Crystal, Symmetry, System, Functional, Remark, Result
SnBiSbTe₄, No. 160, "neutral Sb-on-Te antisite defect (next to 3 Sb and 3 Sn), vs. pure elements, 28 atoms/cell", rev-vdW-DF2, -, defect formation energy 0.80 eV
CoNiSi₄, No. 123, "Ni-site Ag, 1 out of 4", PBEsol, -, density of states within about 0.4 eV of the Fermi level 0.201 states/eV per atom
matlockite PbFCl, -, "(100) surface plane, d_slab = 4.1 Å", PBEsol, -, mean distance to the nearest neighbour 2.478 Å; distance between the film's outermost nuclei 2.538 Å; shortest distance between two atoms 2.307 Å
BiSbI₆, No. 146, -, HSE06@PBE, -, calculated band gap 2.74 eV
InGa₂Al₃N₆, No. 8, "neutral vacancy on the Ga sublattice (site 2 of 2), 36-atom supercell", PW91, -, net spin moment of the cell 3 μB; largest spin moment on one atom 0.219 μB
Sr₄CaCl₁₀, No. 71, "neutral interstitial Ca, 30-atom supercell", vdW-DF-cx, "doubtful: a missing or small moment may come from starting with too little spin, or none", calculated widest gap near the Fermi level 5.045 eV; calculated gap between filled and empty levels 0.000 eV
Na₂TaNbO₆, No. 148, "(112̄0) surface plane, d_slab = 8.2 Å", PET-OMat-S (machine-learned potential), -, surface energy 0.98 J/m²
PbGe, No. 216, "(110) surface plane, d_slab = 9.1 Å", PBEsol, doubtful: it includes the strain energy of another functional's geometry, surface energy 0.62 J/m²